Simulation summary

low-density amorphous InGaZnO4 (4.75 g/cm³), In atom (with a share of the trapped electrons; neighbours O at 2.28 and 2.30 Å; nearest metal Zn at 3.41 Å; 3.56 Å from the defect) at interstitial H (charge -1; as a hydroxyl; nearest metals Ga at 2.3 Å, In at 2.6 Å, Zn at 3.0 Å, Ga at 3.1 Å and In at 3.1 Å) by r²SCAN (remark: such values missed their lab check, which had only other elements; a learned potential made the glass; metals trap two of the electrons, and in HSE06 such forms are almost never as stable as charge +1) → ¹¹⁵In C_Q 304 MHz, quadrupole asymmetry parameter η 0.24